Computed values

When the reaction O-H* + Mo(cht)(CO)3 → O-Mo(CO)3(cht·H)* (Mo(cht)(CO)3 = tricarbonyl(cycloheptatriene)molybdenum) at a full inhibitor layer of trimethoxy(propyl)silane (bound by Si(nPr)(OMe)3 + H* → SiC5H13O2* + CH4O; 2.8 per nm²) on amorphous SiO2 with 4.1 OH/nm² (surface cell area 1.45 nm²) is calculated with HSE06-D3(BJ)//r2SCAN+rVV10 (remark: not checked against measurements; from a constrained structure, not a true saddle; one patch of a glass that a learned potential made; the slab has a lower form), the energy of the transition state with respect to the separated reactants is 2.51 eV, the ΔE‡ (from the adsorbed state) is 3.14 eV and the shift of the transition-state energy by the inhibitor, inhibited less uninhibited surface, each at its best site is 2.54 eV.